Formula	Symmetry	Theory	Result
La$_{2}$Pt$_{4}$InSi$_{3}$	P$\bar{4}$m2	HSE06	density of states within about 0.4 eV of the Fermi level 0.407 states/eV per atom
Nb$_{4}$RhPt$_{3}$	P4/mmm	GGA-PBEsol	density of states within about 0.2 eV of the Fermi level 0.700 states/eV per atom; shear modulus (Hill average) 118.9 GPa; Young's modulus (Hill average) 308.3 GPa; elastic constant C11 458.7 GPa; elastic constant C12 108.2 GPa; elastic constant C13 175.7 GPa